Ta4WTe10 in R3m
functional: r²SCAN
remark: doubtful: it includes the strain energy of another functional's geometry
formation energy: -0.32 eV/atom

ZrTe in Fm-3m
functional: WC
remark: doubtful: it includes the strain energy of another functional's geometry
formation energy: -0.55 eV/atom

AlTl$_2$F$_6$ in C2/m, No. 12
functional: PBEsol
formation energy: -2.47 eV/atom

Sn$_2$Pb$_2$ZnTe$_5$ in R3m, No. 160
functional: PBEsol
formation energy: -0.28 eV/atom

PbMg$_3$SrN$_4$ in Cm, No. 8
functional: WC
formation energy: -0.66 eV/atom

PbGeS$_3$ in P$\bar{3}$1m, No. 162
functional: HSE06
remark: doubtful: it includes the strain energy of another functional's geometry
formation energy: -0.22 eV/atom

PtLuC$_2$ in P4/nmm, No. 129
functional: r2SCAN+rVV10
formation energy: -0.19 eV/atom

NiCo in P4/nmm, No. 129
functional: HSE06
remark: doubtful: it includes the strain energy of another functional's geometry
formation energy: -0.02 eV/atom

YRu3Ni2 in P6/mmm
functional: PET-OMat-S (machine-learned potential)
formation energy: -0.10 eV/atom

CaCo2Sn7 in I4/mmm
functional: HSE06
formation energy: -0.03 eV/atom

Mn$_2$FeS$_4$ in C2/m, No. 12
functional: HSE06
remark: doubtful: the cell isn't fully relaxed
formation energy: -0.67 eV/atom

GaPd$_2$Co$_2$Sb in P$\bar{6}$m2, No. 187
functional: r²SCAN
remark: doubtful: it includes the strain energy of another functional's geometry
formation energy: -0.08 eV/atom